r2SCAN meta-GGA run on Mn4Ca4Si3C (No. 99) finished: ρ = 3.40 g/cm3, atomisation energy per atom = 3.91 eV per atom, N(EF) = 0.044 per eV per atom
r2SCAN meta-GGA run on LaYMn2Si2 (lanthanum yttrium manganese silicide) (No. 99) finished: ρ = 5.25 g/cm3, atomisation energy per atom = 4.60 eV per atom, N(EF) = 0.534 per eV per atom
r2SCAN meta-GGA run on La2Cu3Ni2O8 (lanthanum copper nickel oxide) (No. 139) finished: ρ = 6.92 g/cm3, formation energy with respect to competing phases = 103 meV per atom, atomisation energy per atom = 5.20 eV per atom, N(EF) = 0.38 per eV per atom
r2SCAN meta-GGA run on Sr2MnO4 (I4/mmm) finished: ρ = 5.47 g/cm3, atomisation energy per atom = 5.37 eV per atom
r2SCAN meta-GGA run on beta-manganese(II) selenide finished: ρ = 4.46 g/cm3, formation energy with respect to competing phases = -204 meV per atom, atomisation energy per atom = 3.82 eV per atom; vs measured: MnSe (Fm-3m): cohesive energy 680 kJ/mol (heats of formation); MnSe (cubic, Fm-3m): density 5.45 g/cm³ (298 K)
r2SCAN meta-GGA run on intermetallic MnNiAl (No. 99) finished: ρ = 6.21 g/cm3, formation energy with respect to competing phases = 22 meV per atom, atomisation energy per atom = 4.25 eV per atom, N(EF) = 0.39 per eV per atom
r2SCAN meta-GGA run on MnAs (P63/mmc) finished: ρ = 6.03 g/cm3, formation energy with respect to competing phases = 30 meV per atom, atomisation energy per atom = 3.47 eV per atom, N(EF) = 0.30 per eV per atom; vs measured: MnAs (phase not stated): density 6.18 g/cm³ (hexagonal)
r2SCAN meta-GGA run on SrGeO4H2 (I-42d) finished: ρ = 4.16 g/cm3, formation energy with respect to competing phases = 7 meV per atom, atomisation energy per atom = 4.68 eV per atom